Simulation summary

- Ag2GaBSe4 (I-4): GGA-PBEsol C33 81.17 GPa, C44 11.67 GPa, Poisson's ratio (Voigt–Reuss–Hill average) 0.394, polycrystalline longitudinal sound velocity 3.932 km s⁻¹, vt (polycrystal) 1.647 km s⁻¹, Debye temperature from elastic wave velocities 199.7 K